According to PBEsol, ZrTiN2 (P4/mmm) has a density of states within about 0.2 eV of the Fermi level of 0.410 states/eV per atom, a mean Fermi velocity of 7.340 10⁵ m/s, a Drude plasma energy (mean over directions) of 7.834 eV, a Drude plasma energy (in the basal plane) of 7.808 eV, a Drude plasma energy (along c) of 7.885 eV and a resistivity times mean free path, ρλ (mean over directions) of 6.383 10⁻¹⁶ Ω m².

According to HSE12s, delta-AuSn (P63/mmc) has a density of states within about 0.2 eV of the Fermi level of 0.307 states/eV per atom and a mean Fermi velocity of 12.63 10⁵ m/s.

At the r2SCAN level, Cu3Ir (P6_3/mmc) shows a density of states within about 0.2 eV of the Fermi level of 0.891 states/eV per atom.

At the AM05+U+SOC level, Ni3Ca (R-3m) shows a density of states within about 0.2 eV of the Fermi level of 0.975 states/eV per atom.

At the WC level, Sc3C2 (P-3m1) (at 5 GPa) shows a density of states within about 0.2 eV of the Fermi level of 0.601 states/eV per atom.

According to r2SCAN, EuAg4Sb2 (R-3m) has a density of states within about 0.2 eV of the Fermi level of 0.394 states/eV per atom, a spin polarisation near the Fermi level of 65.24 % and a largest spin moment on one atom of 6.911 μB.

According to optB88-vdW, AuSrSb (P-6m2) has a density of states within about 0.2 eV of the Fermi level of 0.068 states/eV per atom.

At the HSE06 level, MnCo (Pmma) shows a density of states within about 0.2 eV of the Fermi level of 0.432 states/eV per atom and a mean Fermi velocity of 5.742 10⁵ m/s.